First-principles data

| Formula | Symmetry | System | Functional | Remark | Result |
|---|---|---|---|---|---|
| GaZn2Nb | P4/mmm | - | BEEF-vdW | - | Debye temperature derived from elastic moduli 415.9 K |
| Mo2SSeTe2 | R3m | - | rVV10 | - | calculated minimum direct energy gap 0.852 eV |
| MoRb2Cl4Br2 | I4/mmm | - | PET-OMat-S (machine-learned potential) | - | formation energy from the elements -1.50 eV/atom |
| CaReF6 | R-3 | - | DD-RSH-CAM | - | highest spin magnetic moment among all atomic sites 1.920 μB |
| Zn4GeSe5 | I4 | - | HSEsol | - | frequency of the lowest Γ-point optical mode (negative values denote imaginary frequencies) 62.57 cm^-1 |
| chalcopyrite ZnSiSb2 | - | - | hybrid DFT (HSE06) | - | atomic volume 27.6 Å3/atom |
| ZrSiC2 | P3m1 | - | DFT-PBEsol | doubtful | effective mass of electrons 0.24 m0 |
| Ir2RuW | Cmcm | - | PET-MAD-S 1.6 (machine-learned potential) | - | atomic volume 14.3 Å3/atom |
| Ni3Ca2As | R-3m | - | hybrid DFT (HSE06) | - | frequency of the lowest Γ-point optical mode (negative values denote imaginary frequencies) 110.2 cm^-1 |
| PbF3 | Fm-3m | on the lattice of SnF3 | hybrid DFT (HSE06) | - | calculated VBM–CBM gap 2.60 eV |
| V2TiMo3C6 | P3m1 | - | optPBE-vdW | - | formation energy from the elements -0.31 eV/atom |
| InTaO4 | Cmmm | - | hybrid DFT (HSE06) | doubtful: it includes the strain energy of another functional's geometry | formation energy from the elements -2.43 eV/atom |